Simulation summary

When Tl$_3$SbTe$_3$ in P1 is calculated with r²SCAN+rVV10, the magnetic moment is 0.00 μB/atom.
When Al$_3$BC$_3$ in P6$_3$/mmc (temperature: 1600) is calculated with PET-MAD, the linear thermal expansivity α averaged over 300–1600 K in MD with a foundation potential is 8.0 ppm/°C.
We ran r²SCAN on SmZn$_2$Ge$_2$ in I4/mmm (remark: 4f moments left out) and found that its magnetic moment is 0.00 μB/atom.
When SrAc2Te3 in Immm is calculated with r²SCAN+rVV10, from the optical spectrum, the Drude plasma frequency is 4.08 eV.
When NaSr$_2$Sn$_3$ in Cmcm is calculated with r²SCAN+rVV10, the ΔE$_f$ is -0.63 eV per atom.
We ran PBEsol on YCdPb in I4/mmm and found that its magnetic moment is 0.00 μB/atom.
We ran r²SCAN+rVV10 on K$_2$NaInSb$_2$ in Cmce and found that its ρ is 3.82 g/cm^3, its energy relative to competing phases is -72 meV per atom and its cohesion energy is 2.49 eV per atom. As measured, K2NaInSb2 (phase not stated) has a density of 3.784 g/cm³ (calculated from X-ray cell).
When TlLaSnTe$_3$ in Imm2 is calculated with r²SCAN, the high-frequency relative permittivity is 13.69.
We ran r²SCAN+rVV10 on RbIF2 in R-3m and found that its magnetic moment is 0.00 μB/atom.
We ran r²SCAN on Ba$_3$SnN in P4/mmm and found that its mean atomic volume is 34.0 Å³ per atom.
We ran r²SCAN on SrPd$_2$Al$_2$ in I4/mmm and found that its solar-weighted absorptance of a planar surface is 25 %, its LSPR quality factor −ε′/ε″ (λ = 633 nm) is 1.78, its reflectivity R(λ = 633 nm) is 78 %, its light transmittance τ$_v$ of a layer of thickness 10 nm under daylight illumination is 50 % and its reflectance contrast between polarisations at 633 nm is 0 points.
We ran r²SCAN+rVV10 on InGeSbSe$_4$ in R3m and found that its ρ is 5.93 g/cm^3 and its cohesion energy is 3.29 eV per atom.
When Li$_2$SnGeS$_4$ in C2 is calculated with r²SCAN+rVV10, the ΔE$_f$ is -0.88 eV per atom.
We ran r²SCAN on LiBaBr$_3$ in Cmcm and found that its computed E$_g$ (direct) is 4.83 eV.
We ran r²SCAN+rVV10 on In2SiS4 in P2 and found that its mean atomic volume is 25.7 Å³ per atom.
We ran r²SCAN+rVV10 on SeBr2Cl2 in P2/c and found that its ρ is 3.56 g/cm^3, its energy relative to competing phases is 15 meV per atom and its cohesion energy is 1.98 eV per atom.